Computed values

Formula; Space group; System; measured; Theory; Remark; Result
ordered Sn0.5Si0.5O2; P21; substitutional gallium impurity at the tin site (Ga_Sn), 1/4 substitution; -; revTPSS; -; "total magnetization of the cell 1 μB; highest spin magnetic moment among all atomic sites 0.414 μB"
Rh2CdPb3(110); Fmm2; d_slab = 5.0 Å; -; MACE-MPA-0 (machine-learned potential); -; surface energy γ 0.59 J/m2
GaTaC2(11-20); R3m; d_slab = 6.9 Å; -; PBE0@PBE; -; computed Eg 2.04 eV
CuInSnO4; Imma; -; -; LDA; -; heat of formation -1.45 eV per atom
YGaO3; R3c; -; -; SevenNet-l3i5 (machine-learned potential); -; volume per atom 11.8 Å^3/atom
ordered Ge0.75Si0.25; P-4m2; -; -; PBEsol; -; "a-axis length 3.974 Å; unit-cell edge length c 5.611 Å"
InAlNSb; R3m; -; -; PBE; -; "a-axis length 3.944 Å; unit-cell edge length c 19.84 Å; ρ 5.173 g/cm³; mean NN distance 2.175 Å; shortest nearest-neighbor distance 1.868 Å"
Ca2Cu6P5; I4/mmm; -; -; r2SCAN; -; density of states within about 0.4 eV of the Fermi energy 0.188 states/eV per atom
FeB-type hafnium monosilicide(100); -; d_slab = 3.4 Å; -; PBEsol; -; electron work function 3.24 eV
indium antimonide(110); -; d_slab = 4.7 Å; electron affinity 4.59 eV (single crystal, (110) face, photoelectric threshold minus gap); PBE; -; conduction band minimum below the vacuum level 3.78 eV
cobalt(001); Fd-3m; d_slab = 7.6 Å; -; PBEsol; -; net magnetic moment μ 1.78 μ_B/atom
spinel MgIn2O4; Fd-3m; -; -; r2SCAN; -; conduction-band effective mass 0.28 m_0
ordered Zr0.5Ti0.5Cu; Cm; substitutional cobalt impurity at the copper site (Co_Cu) (site 1 of 3), 1/12 substitution; -; r2SCAN; -; density of states within about 0.4 eV of the Fermi energy 0.928 states/eV per atom
AgLi3; Fm-3m; -; -; PW91; -; volume per atom 16.5 Å^3/atom
BiSbSe2Te; -; Cl substituting for Se (next to 1 Bi and 2 Sb) in a sheet, 1 in 8; -; PBEsol; doubtful; "total magnetization of the cell 0.491 μB; highest spin magnetic moment among all atomic sites 0.023 μB"
ZrN; P63/mmc; (10-10) surface, 11.0 Å film; ZrN (Fm-3m): work function 3.9 eV; PBEsol; -; electron work function 3.43 eV
ordered Sn0.125Si0.875; P3m1; substitutional phosphorus impurity at the silicon site (P_Si) (site 1 of 7), 1/28 substitution; -; PET-OMat-S (machine-learned potential); -; ΔE_sub 0.26 eV
GeSb2Se2Te2; R3m; -; -; rVV10; -; "a-axis length 4.226 Å; unit-cell edge length c 40.35 Å; ρ 5.821 g/cm³; mean NN distance 2.922 Å; average interlayer spacing 13.45 Å"
L10 FeNi; P4/mmm; (110) surface, 5.2 Å film; -; PBE; -; net magnetic moment μ 1.72 μ_B/atom
Ti2NbVN4; Pmmm; H substituting for N (next to 2 Nb and 4 Ti), 25% H; -; PBEsol; -; density of states within about 0.4 eV of the Fermi energy 0.525 states/eV per atom
IrSbS; Pmn21; (100) surface, 9.6 Å film; -; LDA; -; electron work function 5.29 eV
KLiAu2S2; Amm2; (010) surface, 11.7 Å film; -; PBE; doubtful: the cells may differ in a second way, such as a distortion that only some of them made, so their differences needn't come from the stated change; surface energy γ -0.01 J/m2
nickel hydride; -; (001)-oriented slab, thickness ≈ 9 Å, Li substituted for the outermost Ni; -; PBE; -; density of states within about 0.2 eV of the Fermi energy 0.318 states/eV per atom
ordered Mg0.2Zn0.8O; I-4; -; -; PBEsol; -; conduction-band effective mass 0.19 m_0